First-principles data

1. methylated amorphous SiO2 (a model of SiOCH), with 2.8 Si-CH3 and 1.4 OH per nm², carrying the product of Ru(chd)(CO)3 → Ru(chd)(CO)2* + CO, H2 adsorbed, 1.45 nm² cell: HSE06-D3(BJ)//r2SCAN+rVV10 (remark: not checked against measurements; one patch of a glass that a learned potential made; the slab may have a lower form) molecular ΔE_ads (negative for binding) -0.10 eV